Calculated properties

crystal, symmetry, method, result
CdZnSeTe, R3m, DFT-PBEsol, elastic modulus C33 88.86 GPa; elastic modulus C44 16.72 GPa; Poisson's ratio νH in the Hill approximation 0.331; polycrystalline longitudinal elastic wave velocity vl 3.692 km s⁻¹; aggregate shear-wave velocity VS 1.855 km s⁻¹; Debye temperature from elastic constants 203.9 K
InGa6P5As2, R3m, DFT-PBEsol, elastic modulus C33 160.0 GPa; elastic modulus C44 39.46 GPa; Poisson's ratio νH in the Hill approximation 0.252; Vickers hardness (empirical model) 6.864 GPa; polycrystalline longitudinal elastic wave velocity vl 5.448 km s⁻¹; aggregate shear-wave velocity VS 3.138 km s⁻¹